The (100) facet of tetragonal MoAl₄ intermetallic (I4/m) (6.5 Å film) was studied in HISS (remark: doubtful: it includes the strain energy of another functional's geometry), where its surface energy γ equals 2.08 J/m2.
Within DFT (LDA), Ag3InTiSe4 (P-43m) is found to have an average electron effective mass of 0.89 m_e.
The (101) facet of α-AlBr₄Cu (15.0 Å film) was studied in DFT-r2SCAN, where its ionisation energy equals 5.78 eV.
Within PBEsol+D3(BJ), monoclinic ordered HgGeP₀.₅As₁.₅ (C2) (remark: doubtful: it includes the strain energy of another functional's geometry) is found to have a formation enthalpy of 0.07 eV/atom.
K-site Cs (Cs_{K}) in cubic K₂HfNbO₆ (potassium hafnium niobium oxide) (Fm3̄m) (1 in 8) was studied in DFT-HSE06, where its substitution energy E_sub equals 1.29 eV.
Within mTASK, tetragonal CaIn₂Ga₂ intermetallic (I4/mmm) is found to have a near-Fermi-level density of states (DOS, window half-width ≈ 0.2 eV) of 0.190 states/eV per atom.
cubic Fr₂RbScF₆ (francium rubidium scandium fluoride) (Fm3̄m) was studied in OFR2, where its computed widest DOS gap near the Fermi level E_F equals 6.388 eV and its computed HOMO-LUMO gap equals 6.388 eV.
A neutral Se-on-Te antisite (Se_{Te}) in rhombohedral ordered InTe₀.₅Se₀.₅ (R3̄m) (28-atom cell, from the pure elements) was studied in PBEsol+D3(BJ) (remark: doubtful: it includes the strain energy of another functional's geometry), where its defect formation energy equals -0.09 eV.
tetragonal Zr₃RuLiZn intermetallic (I4/mmm) was studied in mBEEF, where its formation enthalpy equals -0.28 eV/atom.
BaMgLaRuO6 (I-4) was studied in r2SCAN+rVV10 (remark: not the ground state), where its largest atomic spin magnetic moment equals 1.734 Bohr magnetons.
A neutral In-on-Cu antisite (In_{Cu}) in tetragonal CuInSe₄Si (I4̄) (35-atom cell) was studied in DFT-HSE06, where its computed widest DOS gap near the Fermi level E_F equals 1.232 eV and its computed HOMO-LUMO gap equals 1.098 eV.
Within DFT-HSE06, monoclinic Y₂CoMnO₆ (yttrium cobalt manganese oxide) (P2₁/c) is found to have a largest atomic spin magnetic moment of 2.868 Bohr magnetons.
Hf2ZrPt3Al3 (Amm2) was studied in PET-MAD-S 1.6 (machine-learned potential) (remark: doubtful: it relaxed to a cell whose proportions differ from the given one's by over 8%), where its aggregate shear-wave velocity V_S equals 2.198 km/s and its Debye temperature from elastic wave velocities equals 282.8 K.
The (100) surface of Nb3AsP2 (Fdd2) (3.6 Å film) was studied in DFT-PBEsol, where its surface energy γ equals 2.24 J/m2.
triclinic Y₄Hf₃O₁₂ (yttrium hafnium oxide) (P1̄) was studied in DFT-PBEsol, where its formation enthalpy equals -3.73 eV/atom.
Within DFT-PBEsol, hexagonal Ti₂Co₃Si (titanium cobalt silicide) (P6₃/mmc) is found to have a formation enthalpy of -0.67 eV/atom.
Within DFT-r2SCAN, a neutral Ca-on-La antisite in CaLaY2Ru (P4/mmm) (30-atom cell, from the pure elements) is found to have a defect formation energy of 0.11 eV.
A neutral Zr interstitial (Zrᵢ) in orthorhombic YZrZn intermetallic (Cmcm) (36-atom cell) was studied in SOGGA, where its near-Fermi-level density of states (DOS, window half-width ≈ 0.4 eV) equals 0.914 states/eV per atom.
Within DFT-HSE06, the (010) facet of monoclinic WAlO₄ (tungsten aluminum oxide) (P2₁/c) (6.8 Å film) (remark: doubtful: it includes the strain energy of another functional's geometry) is found to have a surface energy γ of 0.98 J/m2.
N-site C (C_{N}) (next to 2 Ti and 4 Zr) in monoclinic HfZr₄TiN₆ (hafnium zirconium titanium nitride) (Pm) (1 in 12) was studied in PBEsol+DMFT, where its largest local d moment surviving at long times in the paramagnet equals 0.094 Bohr magnetons and its maximum instantaneous local moment of a d shell equals 1.426 Bohr magnetons.
Neutral O at an interstitial site (Oᵢ) in tetragonal SrScPd₂Al intermetallic (I4̄m2) (25-atom cell, from the pure elements) was studied in MS-B86bl (remark: doubtful: it includes the strain energy of another functional's geometry), where its defect formation energy equals -3.25 eV.
rhombohedral Ca₂Y₂Au₃ intermetallic (R3̄m) was studied in PET-MAD-S 1.6 (machine-learned potential), where its volume per atom equals 26.3 Å^3/atom.
The (110) facet of monoclinic MnNi₃Ga intermetallic (C2/c) (7.8 Å film) was studied in SOGGA, where its computed energy gap equals 0.00 eV.
Within SevenNet-0 (machine-learned potential), Sr2Li2CuAgO4 (C2) is found to have a bulk modulus B_0 of 58 GPa.